With HSE06, we obtain for WC-type ZrSe [P-6m2] an ω<sub>max</sub>(Γ) of the simulation cell of 257.0 cm-1.
Calculations on orthorhombic K<sub>2</sub>SnBrI<sub>3</sub> [Immm] with PBEsol yield an electron effective mass of 0.12 mₑ.